DFT results

symmetric [1-100] tilt GB on the (33-67) plane in hcp Ru | RPBE (remark: the same calculation in r2SCAN missed its lab check) | GBE (grain boundary energy) 1.677 J/m²
the Σ25 (430)[001] symmetric tilt grain boundary in diamond-cubic Ge | r2SCAN (remark: not checked against measurements; may depend on the cell's size) | GBE (grain boundary energy) 0.546 J/m² | BFV (boundary free volume per unit area) 0.03 Å
fcc Rh Σ13(510)/[001] STGB | r2SCAN (remark: this method missed its lab check) | grain boundary energy (γgb) 1.587 J/m² | area-normalized excess volume 0.33 Å
(311) twin boundary in rutile TiO2 | PBEsol (remark: not checked against measurements; may depend on the cell's size) | GBE (grain boundary energy) 0.386 J/m²
asymmetric 61.9° grain boundary (1 -5 5)/(-7 -1 1) (Σ17) in fcc Ir | RPBE (remark: not checked against measurements) | grain boundary energy (γgb) 1.16 J/m²
bcc Fe Σ11[1-10](332) symmetric tilt GB | r2SCAN (remark: this method missed its lab check; r2SCAN probably overstates its magnetism) | GBE (grain boundary energy) 1.194 J/m² | BFV (boundary free volume per unit area) 0.20 Å
Σ89 (994)[1-10] symmetric tilt grain boundary in bcc Mo | PBEsol (remark: the same calculation in r2SCAN missed its lab check) | GBE (grain boundary energy) 2.222 J/m²
Σ75 (7-51)[11-2] symmetric tilt grain boundary in diamond-cubic Si | r2SCAN (remark: not checked against measurements) | GBE (grain boundary energy) 0.507 J/m² | BFV (boundary free volume per unit area) 0.04 Å
Σ53 (6-41)[11-2] symmetric tilt grain boundary in bcc W | r2SCAN (remark: this method missed its lab check) | grain boundary energy (γgb) 2.862 J/m² | area-normalized excess volume 0.34 Å
Σ37 (610)[001] symmetric tilt grain boundary in CsCl-type RuAl | PBEsol (remark: not checked against measurements) | GBE (grain boundary energy) 1.426 J/m²
WSi2 (C11b), (105)[010] symmetric tilt grain boundary | PBEsol (remark: not checked against measurements) | GBE (grain boundary energy) 1.774 J/m²
the Σ5 (110)/(7-10)[001] asymmetric tilt grain boundary in bcc Ta | RPBE (remark: the same calculation in r2SCAN missed its lab check; may depend on the cell's size) | GBE (grain boundary energy) 1.459 J/m²
Σ19 (532)[-111] symmetric tilt grain boundary in fcc Ag | r2SCAN (remark: this method missed its lab check) | grain boundary energy (γgb) 0.545 J/m² | area-normalized excess volume 0.29 Å
Σ3 (55-1)/(117)[1-10] asymmetric tilt grain boundary in rock-salt TiN | r2SCAN (remark: not checked against measurements; a lower structure may exist) | grain boundary energy (γgb) 1.981 J/m² | area-normalized excess volume 0.49 Å
Σ19 (32-50) twin boundary in WC-type MoP | PBEsol (remark: not checked against measurements) | GBE (grain boundary energy) 1.162 J/m²
the Σ73 (661)[1-10] symmetric tilt grain boundary in fcc Al | RPBE (remark: the same calculation in r2SCAN missed its lab check) | GBE (grain boundary energy) 0.367 J/m²